Computed values

Within r²SCAN, tetragonal Rh3V2O10 (P42/mnm, #136) (remark: the magnetic order is undecided) is found to have a largest atomic moment of 0.27 μB, a magnetisation of 0.08 T, a size of the spin polarisation at Fermi level of 41 % and a lead of parallel spins over the best other order of -2 meV per magnetic atom.